Within r2SCAN+rVV10, a freestanding sheet of CuAsSe₂ in Pnma (1 layer) is found to have an IP of 4.6 eV.
Within GGA-PBEsol, the Na₂Li₂HfO₄ (001) surface in C2/m (6.1 Å film) is found to have an IP of 4.2 eV.
Within WC, the MgCd₂S₃ (010) surface in Cmc2₁ (3.5 Å film) is found to have an IP of 5.9 eV.
Within HSE, the (110) surface of ScCuSnSe2Te in Cmcm (11.3 Å film) is found to have an IP of 5.6 eV.
A freestanding sheet of Ti₂TeSe₆ in C2/m (3 layers) was studied in LDA, where its IP equals 5.6 eV.
Within GGA-PBEsol, the TbH₂O₂Cl (010) surface in P2₁/m (5.4 Å film) (remark: not the ground state) is found to have an IP of 4.7 eV.
Within PBEsol+D3, the Sr₄PbSe₅ (100) surface in I4/m (4.9 Å film) is found to have an IP of 4.0 eV.
Within EV93, the (100) surface of NdZnAsO in P4/nmm (4.0 Å film) is found to have an IP of 3.8 eV.
the Ag₂SiAs₂ (110) surface in I-42d (9.6 Å film) was studied in HSE, where its IP equals 5.4 eV.
Within HSE12s+SOC, the Rb₂HgO₂ (110) surface in I4/mmm (5.8 Å film) is found to have an IP of 4.7 eV.
Within LDA, a film with its surfaces parallel to the (001) planes of MgAs₂ (about 8 Å thick, with Bi for the outermost As) is found to have an IP of 4.5 eV.
Within TASK, the BaCaPb (101) surface in P4/nmm (4.4 Å film) is found to have an IP of 1.9 eV.
the AlSnO₃ (10-10) surface in P-31m (8.6 Å film) was studied in r²SCAN, where its IP equals 7.3 eV.
Within optPBE-vdW, the ordered In₀.₈Al₀.₂As₀.₆Sb₀.₄ (11-20) surface in R3m (4.4 Å film) is found to have an IP of 5.2 eV.
Within rev-vdW-DF2, the CdZn₂S₃ (100) surface in Imm2 (9.7 Å film) is found to have an IP of 6.1 eV.
Within r²SCAN, the (11-20) surface of BeZn2SeTe2 in P3m1 (8.2 Å film) is found to have an IP of 5.7 eV.
A freestanding sheet of YFeF₆ was studied in HSE, where its IP equals 10.3 eV.
Within r²SCAN, the RbReO₄ (001) surface in I4₁/a (9.7 Å film) is found to have an IP of 7.9 eV.
the KAsF₆ (010) surface in C2/m (15.4 Å film) was studied in HSE, where its IP equals 11.3 eV.
Within MS0, a sheet of Pt3TeS4Se (remark: doubtful) is found to have an IP of 5.6 eV.
Within PBEsol+U, the CuNb₂O₆ (100) surface in P-1 (14.6 Å film) (remark: not the ground state) is found to have an IP of 6.5 eV.
Within r²SCAN, the (001) surface of GeO2 in Pnma (12.2 Å film) is found to have an IP of 7.5 eV.
the AuAlS₂ (001) surface in C2/c (11.7 Å film) was studied in r2SCAN+SOC, where its IP equals 5.7 eV.
A sheet of BiInSb2Te6 was studied in HLE17 (remark: doubtful), where its IP equals 6.4 eV.